First-principles data

With LAK on r²SCAN geometries, we obtain for a Zn atom (neighbours O at 1.93, 1.93, 1.99 and 2.04 Å; nearest metal Zn at 2.69 Å; 2.54 Å from the defect) at interstitial H (charge 0; as H on metal; nearest metals Zn at 1.7 Å, Zn at 2.1 Å, Zn at 2.5 Å, Zn at 2.8 Å and Zn at 3.1 Å) in amorphous In-Zn oxide (In:Zn = 1:3) (remark: a learned potential made the glass; the structure isn't a minimum in HSE06; this form is never the stable one in HSE06) a site-projected s spin magnetisation (PAW sphere) of -0.002 electrons, a p-projected spin density integrated over the atomic PAW sphere of -0.002 electrons and a d contribution to the atomic spin moment inside the PAW sphere of 0.005 electrons.
Calculations on a Zn atom (neighbours O at 1.90, 1.94 and 1.98 Å; nearest metal In at 2.93 Å; 2.08 Å from the defect) at an O vacancy (charge +1; the missing O was bonded to 1 Ga and 3 Zn; nearest metals Ga at 1.9 Å, Zn at 2.1 Å, Zn at 2.8 Å, Zn at 3.1 Å and Ga at 3.3 Å) in a-InGaZnO4 model prepared by cooling at 3 K/ps with r2SCAN (remark: a learned potential made the glass; it may ionize in a larger cell; this form is never the stable one in HSE06) yield a site-projected s spin magnetisation (PAW sphere) of 0.009 electrons, a p-projected spin density integrated over the atomic PAW sphere of 0.010 electrons and a d contribution to the atomic spin moment inside the PAW sphere of 0.008 electrons.
Calculations on a Zn atom (neighbours O at 1.92, 1.98 and 1.99 Å; nearest metal Ga at 2.73 Å; 1.93 Å from the defect) at an O vacancy (charge +1; the missing O was bonded to 1 Ga and 3 Zn; nearest metals Zn at 1.9 Å, Zn at 1.9 Å, Ga at 2.0 Å, Zn at 2.1 Å and Zn at 3.7 Å) in amorphous Ga-Zn oxide (Ga:Zn = 1:1) with LAK on r²SCAN geometries (remark: a learned potential made the glass; this form is never the stable one in HSE06) yield a site-projected s spin magnetisation (PAW sphere) of 0.029 electrons, a p-projected spin density integrated over the atomic PAW sphere of 0.032 electrons and a d contribution to the atomic spin moment inside the PAW sphere of 0.008 electrons.
With LAK on r²SCAN geometries, we obtain for an O atom (neighbours Ga at 1.84 Å (which has 3 O), Zn at 1.92 Å (4 O), Zn at 2.16 Å (4 O); 3.21 Å from the defect) at an O vacancy (charge +1; the missing O was bonded to 1 Ga and 3 Zn; nearest metals Ga at 1.6 Å, Zn at 2.3 Å, Zn at 2.4 Å, Zn at 2.5 Å and Ga at 3.5 Å) in amorphous gallium-zinc oxide (1:2 Ga:Zn) (remark: a learned potential made the glass; this form is never the stable one in HSE06) a site-projected s spin magnetisation (PAW sphere) of 0.005 electrons and a p-projected spin density integrated over the atomic PAW sphere of 0.064 electrons.
With r2SCAN, we obtain for an H atom (neighbours Ga at 1.66 Å (which has 3 O), Ga at 1.71 Å (4 O); nearest O at 2.46 and 2.63 Å) at an O vacancy holding one H (charge 0; as H on metal; the missing O was bonded to 3 Ga; nearest metals Ga at 1.8 Å, Ga at 1.9 Å, Ga at 2.2 Å, Ga at 3.3 Å and In at 3.9 Å) in amorphous indium-gallium oxide (1:5 In:Ga) (remark: a learned potential made the glass; the structure isn't a minimum in HSE06; this form is never the stable one in HSE06) a site-projected s spin magnetisation (PAW sphere) of 0.003 electrons.
With HSE06 on r²SCAN geometries, we obtain for an O atom (neighbours Zn at 1.93 Å (which has 4 O), In at 2.14 Å (6 O), In at 2.15 Å (5 O); 5.01 Å from the defect) at an O vacancy holding two H (charge +1; as two H on metals; the missing O was bonded to 4 Zn; nearest metals Zn at 1.8 Å, Zn at 2.1 Å, Zn at 2.5 Å, Zn at 2.8 Å and Ga at 3.4 Å) in amorphous In-Ga-Zn-O (In:Ga:Zn = 1:3:6) (remark: a learned potential made the glass; the structure isn't a minimum in HSE06; this form is never the stable one in HSE06) a site-projected s spin magnetisation (PAW sphere) of 0.003 electrons and a p-projected spin density integrated over the atomic PAW sphere of 0.163 electrons.
With LAK on r²SCAN geometries, we obtain for a Zn atom (neighbours O at 1.95, 1.96, 1.98 and 2.12 Å; nearest metal Zn at 2.75 Å; 2.27 Å from the defect) at an O vacancy (charge +1; the missing O was bonded to 1 Ga and 3 Zn; nearest metals Ga at 1.8 Å, Zn at 2.3 Å, Zn at 2.3 Å, Zn at 2.4 Å and Zn at 3.5 Å) in amorphous Ga-Zn oxide (Ga:Zn = 1:5) (remark: a learned potential made the glass; this form is never the stable one in HSE06) a site-projected s spin magnetisation (PAW sphere) of -0.002 electrons, a p-projected spin density integrated over the atomic PAW sphere of 0.001 electrons and a d contribution to the atomic spin moment inside the PAW sphere of 0.009 electrons.
Calculations on a Zn atom (neighbours O at 1.92, 2.01, 2.05 and 2.14 Å; nearest metal Ga at 2.82 Å; 1.84 Å from the defect) at an O vacancy (charge +1; the missing O was bonded to 1 In and 2 Zn; nearest metals Zn at 1.8 Å, In at 1.8 Å, Zn at 1.9 Å, Ga at 3.5 Å and Ga at 3.7 Å) in amorphous In-Ga-Zn-O (In:Ga:Zn = 1:2:1) with r2SCAN (remark: a learned potential made the glass; this form is never the stable one in HSE06) yield a site-projected s spin magnetisation (PAW sphere) of 0.012 electrons, a p-projected spin density integrated over the atomic PAW sphere of 0.011 electrons and a d contribution to the atomic spin moment inside the PAW sphere of 0.011 electrons.
With HSE06 on r²SCAN geometries, we obtain for a Ga atom (neighbours O at 1.84, 1.85 and 1.86 Å; nearest metal Ga at 2.94 Å; 1.66 Å from the defect) with the most spin in its sphere at an O vacancy (charge +1; the missing O was bonded to 3 Ga; nearest metals Ga at 1.7 Å, Ga at 1.8 Å, Ga at 2.1 Å, Ga at 3.1 Å and Ga at 3.1 Å) in amorphous Ga2O3 (remark: a learned potential made the glass; this form is never the stable one in HSE06) a site-projected s spin magnetisation (PAW sphere) of 0.129 electrons, a p-projected spin density integrated over the atomic PAW sphere of 0.117 electrons and a d contribution to the atomic spin moment inside the PAW sphere of 0.008 electrons.
With HSE06 on r²SCAN geometries, we obtain for an O atom (neighbours Ga at 1.78 Å (which has 3 O), Zn at 1.90 Å (4 O), In at 2.24 Å (6 O); 3.06 Å from the defect) at an O vacancy (charge +1; the missing O was bonded to 1 In, 1 Ga and 1 Zn; nearest metals Ga at 1.7 Å, In at 2.0 Å, Zn at 2.5 Å, Ga at 3.2 Å and Ga at 3.5 Å) in amorphous In-Ga-Zn-O (In:Ga:Zn = 1:4:1) (remark: a learned potential made the glass; this form is never the stable one in HSE06) a site-projected s spin magnetisation (PAW sphere) of 0.003 electrons and a p-projected spin density integrated over the atomic PAW sphere of 0.066 electrons.
With LAK on r²SCAN geometries, we obtain for an In atom (neighbours O at 2.07, 2.14, 2.18, 2.20, 2.32 and 2.52 Å; nearest metal Ga at 3.00 Å; 4.19 Å from the defect) at an O vacancy (charge +1; the missing O was bonded to 1 In and 3 Ga; nearest metals In at 2.0 Å, Ga at 2.1 Å, Ga at 2.2 Å, Ga at 2.4 Å and Ga at 3.1 Å) in amorphous indium-gallium oxide (1:2 In:Ga) (remark: a learned potential made the glass; this form is never the stable one in HSE06) a site-projected s spin magnetisation (PAW sphere) of 0.003 electrons, a p-projected spin density integrated over the atomic PAW sphere of 0.002 electrons and a d contribution to the atomic spin moment inside the PAW sphere of 0.001 electrons.
Calculations on an In atom (neighbours O at 2.05, 2.10, 2.15, 2.22 and 2.22 Å; nearest metal Ga at 3.15 Å; 4.66 Å from the defect) at an O vacancy (charge +1; the missing O was bonded to 4 In; nearest metals In at 2.1 Å, In at 2.2 Å, In at 2.5 Å, In at 2.6 Å and In at 3.6 Å) in amorphous In-Ga-Zn-O (In:Ga:Zn = 3:1:1) with HSE06 on r²SCAN geometries (remark: a learned potential made the glass; the structure isn't a minimum in HSE06; this form is never the stable one in HSE06) yield a site-projected s spin magnetisation (PAW sphere) of 0.005 electrons, a p-projected spin density integrated over the atomic PAW sphere of 0.005 electrons and a d contribution to the atomic spin moment inside the PAW sphere of 0.001 electrons.
Calculations on an In atom (neighbours O at 2.01, 2.11, 2.20, 2.25 and 2.26 Å; nearest metal Zn at 2.96 Å; 2.32 Å from the defect) at an O vacancy (charge +1; the missing O was bonded to 1 In, 1 Ga and 2 Zn; nearest metals Zn at 1.7 Å, Zn at 2.0 Å, In at 2.3 Å, Ga at 2.9 Å and Ga at 3.7 Å) in amorphous In-Ga-Zn-O (In:Ga:Zn = 1:1:2) with HSE06 on r²SCAN geometries (remark: a learned potential made the glass; this form is never the stable one in HSE06) yield a site-projected s spin magnetisation (PAW sphere) of 0.004 electrons, a p-projected spin density integrated over the atomic PAW sphere of 0.009 electrons and a d contribution to the atomic spin moment inside the PAW sphere of 0.007 electrons.
Calculations on an O atom (neighbours Ga at 1.86 Å (which has 3 O), In at 2.05 Å (6 O), In at 2.26 Å (6 O); 3.06 Å from the defect) at an O vacancy holding two H (charge +1; as H2; the missing O was bonded to 2 In, 1 Ga and 1 Zn; nearest metals Ga at 2.0 Å, Zn at 2.6 Å, In at 2.8 Å, In at 3.1 Å and In at 3.6 Å) in amorphous In-Ga-Zn-O (In:Ga:Zn = 3:2:1) with HSE06 on r²SCAN geometries (remark: a learned potential made the glass; it may ionize in a larger cell; this form is never the stable one in HSE06) yield a site-projected s spin magnetisation (PAW sphere) of 0.008 electrons and a p-projected spin density integrated over the atomic PAW sphere of 0.043 electrons.
With r2SCAN, we obtain for an O atom (neighbours Ga at 1.80 Å (which has 3 O), Ga at 2.04 Å (5 O), Ga at 2.09 Å (5 O); 2.95 Å from the defect) at an O vacancy (charge +1; the missing O was bonded to 3 Ga and 1 Zn; nearest metals Ga at 1.6 Å, Ga at 1.9 Å, Zn at 2.6 Å, Ga at 2.8 Å and Ga at 3.6 Å) in amorphous gallium-zinc oxide (5:1 Ga:Zn) (remark: a learned potential made the glass; this form is never the stable one in HSE06) a site-projected s spin magnetisation (PAW sphere) of 0.004 electrons and a p-projected spin density integrated over the atomic PAW sphere of 0.112 electrons.
With LAK on r²SCAN geometries, we obtain for a Ga atom (neighbours O at 1.83, 1.86, 1.98 and 2.01 Å; nearest metal Ga at 2.77 Å; 1.79 Å from the defect) at an O vacancy (charge +1; the missing O was bonded to 1 In and 2 Ga; nearest metals Ga at 1.8 Å, Ga at 1.8 Å, In at 2.5 Å, Ga at 3.0 Å and Zn at 3.2 Å) in amorphous In-Ga-Zn oxide (In:Ga:Zn = 1:3:2) (remark: a learned potential made the glass; this form is never the stable one in HSE06) a site-projected s spin magnetisation (PAW sphere) of 0.034 electrons, a p-projected spin density integrated over the atomic PAW sphere of 0.064 electrons and a d contribution to the atomic spin moment inside the PAW sphere of 0.018 electrons.